trigonal ZnBeS2 (P3m1, #156), ε_[0001] = +2%, uniaxial by LDA (VWN) -> mean electron effective mass 0.48 electron masses
2H-SnS2, under biaxial strain of -2% in the (0001) plane by DFT (LDA) -> mean electron effective mass 0.36 electron masses